DFT results

| compound | space group | case | functional | remark | result |
|---|---|---|---|---|---|
| InGaZnO4 in the amorphous phase | - | Zn atom (neighbours O at 1.87, 1.91, 1.94 and 2.09 Å; nearest metal Zn at 3.07 Å; 3.91 Å from the defect) at interstitial H (charge 0; as H on metal; nearest metals Zn at 1.7 Å, Ga at 2.4 Å, In at 2.7 Å, Zn at 2.8 Å and Ga at 2.9 Å) | HSE06 on r2SCAN geometries | a learned potential made the glass; the structure isn't a minimum in HSE06; the isotropic part lacks core polarization; this form is never the stable one in HSE06 | A_iso(⁶⁷Zn) -3.1 MHz; principal ⁶⁷Zn hyperfine coupling constant of smallest magnitude -0.8 MHz; intermediate-magnitude principal component of the zinc-67 hyperfine interaction -3.6 MHz; ⁶⁷Zn hyperfine coupling A_zz (largest-magnitude principal value) -4.8 MHz |
| Ti(C6H6)2(ads) → Ti(C6H6)(ads) + C6H6(ads) on C54-phase TiSi2(111) with Si termination | - | - | optB88-vdW//rev-vdW-DF2 | this method puts whole depositions too far uphill | reaction energy relative to isolated adsorbed species, without coadsorbate interactions -1.55 eV |
| B4 zinc oxide | - | Ga–vacancy defect pair (Ga_Zn–V_Zn), charge -1, atom: O with 3 Zn at 1.88 to 1.89 Å, 2.1 Å from the defect | r2SCAN ΔSCF | such values missed their lab check | O 1s core-electron binding energy shift (ΔCEBE) relative to the pristine lattice -1.47 eV; initial-state contribution to the O 1s core-level shift relative to the perfect crystal -1.52 eV; core-hole screening component of the oxygen 1s XPS chemical shift vs. the defect-free crystal 0.05 eV |
| *Sc(C2H5)Cl2 + *H → *ScCl2 + *C2H6 on the mixed Al/Sc-terminated Al3Sc(111) surface | - | - | harmonic transition-state theory on RPBE//rev-vdW-DF2 | - | log10 of the forward rate constant in site⁻¹ s⁻¹ at 200 °C and unit coverages 1.5; log10 of the forward rate constant in site⁻¹ s⁻¹ at 300 °C and unit coverages 3.7; log10 of the forward rate constant in site⁻¹ s⁻¹ at 400 °C and unit coverages 5.2; log10 of the backward rate constant in site⁻¹ s⁻¹ at 300 °C and unit coverages 0.5 |
| Ga2O3 in the amorphous phase | - | O atom (bonded to 3 Ga; to 4 Ga without the defect; 2.63 Å from the defect) at an O vacancy (charge +2; the missing O was bonded to 3 Ga; nearest metals Ga at 2.1 Å, Ga at 2.4 Å, Ga at 3.0 Å, Ga at 3.2 Å and Ga at 3.5 Å) | LAK on r2SCAN geometries | such values missed their lab check; a learned potential made the glass; the structure isn't a minimum in HSE06; includes a lasting rearrangement of the glass | oxygen-17 quadrupolar coupling C_Q 5.98 MHz |
| Ti-doped Σ3 (112)[1-10] symmetric tilt grain boundary of fcc Al | - | A = 0.78 nm² per solute | PBEsol | the same calculation in r2SCAN missed its lab check; may depend on the cell's size | solute segregation energy to the lowest-energy site from a substitutional site in bulk Al (negative if bound) -0.12 eV |
| ZrO2:Gd (6.25 cat%) in the monoclinic P21/c phase with compensating V_O on 1.56% of sites | - | on a (001) polar-phase template at -1% epitaxial strain, in its own energetically favored orientation, one Zr30Gd2O63 quasirandom configuration | r2SCAN+rVV10 | not checked against measurements | mean static k value at fixed strain 18.9; static permittivity normal to the film at fixed strain, with its long axis along the film's normal and its twofold axis in the film's plane 16.2; ⟨ε_∞⟩ 4.82; lowest eigenvalue of the clamped static dielectric tensor 16.0; intermediate principal low-frequency dielectric constant at constant strain, ionic plus electronic 19.9; maximum principal static dielectric constant, strain-clamped 20.8 |
| an isolated pair of neutral S and V atoms | - | lowest electronic state found, spin-unrestricted | scalar-relativistic r2SCAN | - | spin-squared expectation value ⟨S²⟩ at 0.5 Å 1.13; spin-squared expectation value ⟨S²⟩ at 0.6 Å 3.76; spin-squared expectation value ⟨S²⟩ at 0.7 Å 1.41; spin-squared expectation value ⟨S²⟩ at 0.8 Å 3.76; spin-squared expectation value ⟨S²⟩ at 0.9 Å 8.75; spin-squared expectation value ⟨S²⟩ at 1 Å 8.75 |
| an isolated pair of neutral C and Hf atoms | - | lowest electronic state found, classical scattering by the repulsive part of the potential, by centre-of-mass energy | scalar-relativistic Hartree-Fock | not checked against measurements | momentum-transfer cross section at 100 eV 2.59 Å²; momentum-transfer cross section at 300 eV 1.56 Å²; momentum-transfer cross section at 1000 eV 0.776 Å²; momentum-transfer cross section at 3000 eV 0.362 Å² |
| α-cristobalite SiO2(101) with 2.4 OSiMe3 and 2.4 OH per nm² | - | C atom (in C5H2F6O2; bonded to O and 2 C, and to C of the surface) of reacted hexafluoroacetylacetone (enol) (turned into C6H5F6O2 (with CH3 from the slab, on Si)), coverage 0.61 per nm² | r2SCAN ΔSCF on r2SCAN+rVV10 geometries | not checked against measurements; one of several forms of this termination; other products may be lower | C 1s BE shift from the C site in an isolated Hhfac molecule coordinated to O and 2 C (adjacent non-hydrogen atoms at 1.31, 1.36 and 1.52 Å) -1.93 eV; initial-state part of the C 1s shift (relative to C bonded to O and 2 C in gaseous Hhfac, 1.31, 1.36 and 1.52 Å from its heavy neighbours) -1.21 eV; final-state (screening) part of the C 1s shift (relative to C bonded to O and 2 C in gaseous Hhfac, 1.31, 1.36 and 1.52 Å from its heavy neighbours) -0.72 eV |
| beta-silicon nitride | - | Ta interstitial, Δμ_i = 0 for all elements, relative to the elemental phases | HSE06 | a lower state may be missing; a hybrid suits this metal reservoir poorly; not checked against measurements | defect formation energy at the valence band maximum (q = -1) 12.09 eV |
| amorphous Ga-Zn-O with Ga:Zn = 2:1 | - | Zn atom (bonded to 4 O at 1.91 to 2.09 Å), non-defective cell, melt-quench realization 1 | LAK on r2SCAN geometries | such values missed their lab check; a learned potential made the glass | ⁶⁷Zn quadrupolar coupling constant C_Q 27.8 MHz |
| diamond-cubic germanium | Fd-3m, cubic | substitutional W, growth conditions chosen to minimise the dopant's formation energy, chemical potentials of 0 eV (W) and 0 eV (Ge) referenced to the elements | r2SCAN with HSE06 band edges | an unsure finite-size correction; the defect may not keep this charge in a larger cell; not checked against measurements | defect formation energy at the valence band maximum (q = -2) 4.99 eV; defect formation energy at the valence band maximum (q = -3) 6.37 eV; defect formation energy at the valence band maximum (q = -4) 7.22 eV |
| gaseous SnMe2Cl2 | - | name: dichlorodimethyltin | ωB97M-V without VV10//ωB97X-D3(BJ) | not checked against measurements | static isotropic electronic polarizability α_iso 13.8 Å3 |
| gaseous BH2(NHMe) | - | name: (methylamino)borane | binary-encounter-Bethe (BEB) theory on Hartree-Fock orbitals with an ωB97M-V threshold | not checked against measurements | electron-impact total ionization cross section (TICS) at 12 eV 0.195 Å²; electron-impact total ionization cross section (TICS) at 15 eV 0.798 Å²; electron-impact total ionization cross section (TICS) at 20 eV 2.39 Å²; electron-impact total ionization cross section (TICS) at 30 eV 4.94 Å²; electron-impact total ionization cross section (TICS) at 50 eV 7.07 Å²; electron-impact total ionization cross section (TICS) at 70 eV 7.54 Å² |
| gas-phase ligand exchange between BCl3 and Al(C2H5)3 to form BCl2CH2CH3 and Al(C2H5)2Cl | - | - | ωB97M-V//ωB97X-D3(BJ) | - | quantum tunnelling correction factor at 100 °C from the Eckart model for the highest transition state 1; quantum tunnelling correction factor at 200 °C from the Eckart model for the highest transition state 1; quantum tunnelling correction factor at 300 °C from the Eckart model for the highest transition state 1; quantum tunnelling correction factor at 400 °C from the Eckart model for the highest transition state 1 |
| AlMe3 adsorbed on GaAs(100)-(2×2), ending in As dimers with one H each | - | associative (non-dissociative) adsorption at 0.78 nm⁻² | rev-vdW-DF2//r2SCAN+rVV10 | not checked against measurements; counts from the monomer, though the vapour can be largely dimers | binding energy to the surface (negative if bound) -0.76 eV |
| sodium–bromine neutral-atom pair in isolation | - | lowest state found, impact parameter b = 0, vs. E_cm | scalar-relativistic PBE0 | not checked against measurements | distance of closest approach r_0 at E = 1 eV 1.753 Å; distance of closest approach r_0 at E = 3 eV 1.666 Å; distance of closest approach r_0 at E = 10 eV 1.474 Å; distance of closest approach r_0 at E = 30 eV 1.201 Å; distance of closest approach r_0 at E = 100 eV 0.902 Å; distance of closest approach r_0 at E = 300 eV 0.682 Å |
| 2×1-reconstructed Si(100) slab with both atoms of every dimer singly Cl-terminated | - | surface Si atom (bonded to Cl and 2 Si, and to O of the adsorbate; 1.9 Å below the adsorbate-free surface's top heavy atom) beside reacted EtCOOH (inserted into a surface Si-Si bond), at a coverage of 0.85/nm² | PBEsol ΔSCF on r2SCAN+rVV10 geometries | other products may be lower | Si 2p3/2 core-electron binding energy (CEBE) from the adsorbate-free substrate's vacuum level on a scale anchored to one measured line 106.35 eV; ΔE_B(Si 2p3/2) relative to the substrate line 1.34 eV |
| neon–thallium neutral-atom pair in isolation | - | ΔE = E_pair − ΣE_atom, lowest electronic state identified | scalar-relativistic CCSD(T) | not checked against measurements | E_int at R = 0.25 Å 7798.3 eV; E_int at R = 0.3 Å 5012.4 eV; E_int at R = 0.35 Å 3384.4 eV; E_int at R = 0.4 Å 2376.5 eV; E_int at R = 0.45 Å 1711.7 eV; E_int at R = 0.5 Å 1252.9 eV |
| the gas-phase dissociative ionization e⁻ + GeBr → Ge + Br⁺ + 2 e⁻ | - | - | r2SCAN-D4//ωB97X-D3(BJ) | not checked against measurements; an atom's spin-orbit lowering may be too small | E_th (thermochemical, 0 K) 15.47 eV |
| SiHN(CH3)2* → N(CH3)2* + SiH* on the Si-terminated TiSi(210) surface (b < c < a) | - | - | RPBE//rev-vdW-DF2 | - | forward barrier E_a,fwd, referenced to the adsorbed reactant 0.92 eV |
| tmeda adsorbed on Co/Si-terminated CoSi(100) | - | tmeda: tetramethylethylenediamine | detailed balance with unit sticking on optB88-vdW//rev-vdW-DF2 | the same calculation in rev-vdW-DF2 missed its lab check on binding energies | log₁₀ of the desorption rate coefficient in s⁻¹ at 200 °C -1.5; log₁₀ of the desorption rate coefficient in s⁻¹ at 300 °C 2.1; log₁₀ of the desorption rate coefficient in s⁻¹ at 400 °C 4.7 |
| scandium–cesium neutral-atom pair in isolation | - | minimum-energy electronic state among those found | scalar-relativistic r2SCAN | - | ΔE from the lowest to the next-lowest electronic configuration found at R = 2.6 Å 0.47 eV; ΔE from the lowest to the next-lowest electronic configuration found at R = 2.8 Å 0.40 eV; ΔE from the lowest to the next-lowest electronic configuration found at R = 3 Å 0.32 eV |